{"formula": "B1 yttrium monotelluride", "xc": "r2SCAN+SOC", "density of states within about 0.2 eV of the Fermi level [states/eV per atom]": 0.559, "mean Fermi velocity [10⁵ m/s]": 8.161}
{"formula": "WMo2ReS8", "case": "sheet, uniaxial strain ε_xx = -1%, x ∥ shortest lattice vector", "xc": "r2SCAN+rVV10", "density of states within about 0.2 eV of the Fermi level [states/eV per atom]": 0.327}
{"formula": "Y4SeTe2", "sg": "R-3m", "xc": "r2SCAN", "density of states within about 0.2 eV of the Fermi level [states/eV per atom]": 0.877, "shear modulus (Hill average) [GPa]": 31.96, "Young's modulus (Hill average) [GPa]": 81.55, "elastic constant C11 [GPa]": 101.5, "elastic constant C12 [GPa]": 27.57, "elastic constant C13 [GPa]": 47.04}
{"formula": "rhombohedral PtNi2Al4", "sg": "R-3m", "xc": "r2SCAN", "density of states within about 0.2 eV of the Fermi level [states/eV per atom]": 0.389}